DFT results

PBE run on HfGeO4 (P-4m2, tetragonal) (remark: doubtful) finished: directionally averaged hole effective mass (harmonic mean) = 1.650 mₑ